Calculated properties

transition-state theory on HSE06-D3(BJ) on r²SCAN+rVV10 geometries run on lone H2 molecule on substrate-free graphene with a C6 ring vacancy whose 6 perimeter carbon sites are occupied by nitrogen (remark: not checked against measurements; the molecule can also react with the sheet; rough, by a factor of ten or more; no tunnelling) finished: log10 of the rate of crossing the barrier through the sheet in s⁻¹ (per opening, from the gas at 1 bar, 25 °C) = 5.3, log10 of the rate of crossing the barrier through the sheet in s⁻¹ (per opening, from the gas at 1 bar, 400 °C) = 6.8